Simulation summary

HSE06 ΔSCF on r2SCAN+rVV10 geometries gives a Si atom (in Br3Si; bonded to 3 Br, and to O of the surface) of reacted SiBr4 (split into Br3Si (on Hf and O) and Br (on Hf)) on bare (-111) surface of monoclinic HfO2 (coverage 0.76 per nm²) (remark: not checked against measurements; other products may be lower) a ΔBE(Si 2p3/2) vs. gas-phase SiBr4 (reference Si bonded to 4 Br) of -0.92 eV.